| crystal | system | functional | remark | result |
|---|---|---|---|---|
| SiH3SiH2 adsorbed on Si-terminated tetragonal MoSi2(112) precovered with 6.5 Br per nm² | 1.24 nm² cell | optB88-vdW//rev-vdW-DF2 | the same calculation in rev-vdW-DF2 missed its lab check on clean surfaces; the surface itself rearranges; the layer rearranges into a higher form than its reference, and a lower one may exist; the layer has a lower arrangement that the search missed | formation energy with SiH4(g) and H2(g) as reference states -0.17 eV; adsorption energy difference from the bare surface (positive if weaker) 0.76 eV |
| O interstitial in amorphous Ga2O3 | site hosting a peroxo group at defect charge 0, each O bound to two Ga (1.95, 1.97 Å for one and 1.91, 2.03 Å for the other), Fermi level at the bottom of the conduction band, with respect to 1/2 O2 | HSE06 (relaxed in HSE06) | a learned potential made the glass; not checked against measurements, and a related check on crystals missed; one site in one model; includes a lasting rearrangement of the glass | formation energy in charge state -2 -2.40 eV |
| oxygen interstitial (O_i) in the vicinity of the monolayer MoS2/a-Al2O3 interface | 5.5 Å into the amorphous Al2O3 from interface 1, bonded to 2 Al + 1 O at charge +1, bonded to 3 Al at charge -2, Fermi level at the VBM of monolayer MoS2, against O2 molecules | HSE06+D3(BJ) | one site in one model; not checked against measurements | defect formation energy in charge state +1 0.23 eV; defect formation energy in charge state 0 0.35 eV |
| Rh(100) with adsorbed Rh(PF3) | - | rev-vdW-DF2 | this method missed its lab check; a ligand is bound by another atom than usual | formation energy referenced to solid Rh and gas-phase HF, PH3 and H2 -2.30 eV |
| missing O atom near the interface of an Al2SiO5 film on GaN(0001) | 3.3 Å into the amorphous Al2SiO5 from interface 2, the N face, (000-1), of GaN against Al2SiO5, at a site bonded to 1 Al + 1 Si, Fermi level at the VBM of GaN, against O2 molecules | HSE | one site in one model; a nearby site is lower; a lower state of another sort isn't counted; includes a wider rearrangement of the stack; a lower structure may be missing; not checked against measurements | defect formation energy in charge state +2 0.44 eV |
| near-interface V_W in a-HfO2/1L WS2 | 3.1 Å into the monolayer WS2 from interface 2, at a site bonded to 6 S, Fermi level at the VBM of monolayer WS2, against bcc W | HSE06+D3(BJ) | one site in one model; a hybrid's energy for a metal is a doubtful reference; not checked against measurements | defect formation energy in charge state 0 7.64 eV |
| Zr(C2H4)F3 adsorbed on Al-terminated D023-ZrAl3(110) | - | r2SCAN+rVV10//rev-vdW-DF2 | the same calculation in rev-vdW-DF2 missed its lab check | formation energy referenced to solid Zr and gas-phase CH4, HF and H2 -5.58 eV |
| interstitial Cl in a non-crystalline In-Ga-Zn mixed oxide (In:Ga:Zn = 2:1:1 by moles of metal) | at a site where it rests at charge -1 as a chloride ion, with Cl bonded to Zn at 2.42 Å, In at 2.55 Å, Zn at 2.69 Å, Fermi level at the conduction band minimum, against ½Cl2 | r²SCAN | a learned potential made the glass; not checked against measurements; one site in one model | formation energy in charge state -1 -1.02 eV |